Computed values

Formula & Space group & Case & Functional & Remark & Result \\
\hline
NbCo4Ni & F-43m & W substituting for Nb, 1 in 4 & WC & doubtful: it includes the strain energy of another functional's geometry & substitution energy 0.92 eV \\
orthorhombic O6 Pb1 Sc2 Zr1 & #31 & - & HSE06 hybrid DFT & - & calculated widest gap near the Fermi level 4.265 eV; calculated gap between filled and empty levels 4.265 eV \\